Calculations on InGaAl2Sb4 in P-4m2 with PBE yield a Hill-averaged shear modulus GH of 26.17 GPa, a Young's modulus E in the Hill approximation of 65.76 GPa, a C11 of 84.83 GPa, a C12 of 17.64 GPa and a C13 of 32.64 GPa. With LDA, we obtain for MoPBr in P-6m2, #187 (at 1.5 GPa) a DOS within ~0.2 eV of EF of 0.809 states/eV per atom. With PBEsol, we obtain for HfMoO5 in I4mm, #107 a computed band gap of 0.93 eV. Calculations on a sheet of AlIn4GaTe3Se3 with r2SCAN (remark: doubtful) yield a valence band maximum below the vacuum level of 5.71 eV. With PW91, we obtain for WMo2 in Fmmm a DOS within ~0.2 eV of EF of 0.554 states/eV per atom and a mean Fermi speed of 7.559 10⁵ m/s. Calculations on K4CuP2 in R-3m, #166 with PBEsol+D3 yield a magnetization M of 0.14 Bohr magnetons per atom. Calculations on LaBiAl2O6 in I-42m with RPBE yield a computed band gap of 2.58 eV. Calculations on HfSb in Pm-3m, #221 (on the lattice of HfPb) with PBE (remark: without LO-TO splitting) yield a maximum zone-center phonon frequency (no LO-TO splitting) of 106 1/cm. With SevenNet-l3i5 (machine-learned potential), we obtain for ordered In0.5Ga0.25Al0.25As in Pm, #6 (+3% biaxial strain in the (100) plane) a mean atomic volume of 27.7 Å³ per atom. Calculations on copper(II) sulfide in P42/mmc, #131 with PBE yield a computed band gap of 0.00 eV. Calculations on Ba2LaTaO6 in R-3, #148 (+2% biaxial strain in the (0001) plane) with PBE yield a strain perpendicular to the (0001) plane of -1.724 %. Calculations on Ba2Mn3As2O2 in I4/mmm, #139 (on the lattice of Ba2Zn3As2O2) with r2SCAN yield a spin polarization around the Fermi energy of 12.45 % and a largest atomic spin magnetic moment of 3.826 μ_B. With rev-vdW-DF2, we obtain for ordered Sn0.5Ge0.5S in Cmc21, #36 a me* of 0.31 m0. With TPSS, we obtain for Sc2InAl3N6 in Cm, #8 a hole eff. mass (directional harmonic avg.) of 0.744 m0. Calculations on ordered Sn0.25Si0.625Ge0.125 in P3m1, #156 (+1% uniaxial strain along [11-20]) with PBE yield a computed band gap of 0.00 eV. Calculations on a sheet of ZrSnS4 with rev-vdW-DF2 (remark: without LO-TO splitting) yield a maximum zone-center phonon frequency (no LO-TO splitting) of 339 1/cm. With rigid-ion Morse (force field), we obtain for MgNi2O3 in P-3m1, #164 (-2% biaxial strain in the (0001) plane) a mean atomic volume of 9.0 Å³ per atom. Calculations on MgMnSeTe in Pm (+1% uniaxial strain along [001]) with PBEsol yield a largest atomic spin magnetic moment of 4.173 μ_B, an energy relative to the unstrained structure of 0.527 meV/atom and a longitudinal stress in uniaxial tension (+) or compression (−) of 0.796 GPa. In experiments on KI (Fm-3m), the electron mass is 0.4 m_e (band mass, cyclotron resonance). With PBE, we obtain for NaCl-type potassium iodide a me* of 0.34 m0. Calculations on Nb2CN in Amm2, #38 with PBEsol yield a mean atomic volume of 10.8 Å³ per atom. With MACE-MPA-0 (machine-learned potential), we obtain for Ga5N2P3 in Imm2, #44 (remark: without LO-TO splitting) a maximum zone-center phonon frequency (no LO-TO splitting) of 450 1/cm. With LDA, we obtain for SnPbSi2Ge4 in I-4, #82 (-2% biaxial strain in the (001) plane) a mean atomic volume of 23.4 Å³ per atom. With PBE+D3(BJ), we obtain for Sc2HgSe2Te2 in R3m, #160 (on the lattice of Sc2HgS2Te2) (remark: doubtful: the gap is so narrow that the bands may be crossed or inverted) a computed band gap of 0.07 eV. With PBEsol, we obtain for ordered Mg2Zr0.5Ti0.5O4 in C2/m, #12 (+4.5% uniaxial strain along [001]) a unit-cell edge length a of 10.49 Å, a b-axis length of 5.987 Å, a c of 6.409 Å, a density of 3.777 g/cm^3, a mean distance to the closest neighbouring atom of 1.999 Å and a shortest O nearest-neighbour distance of 1.931 Å.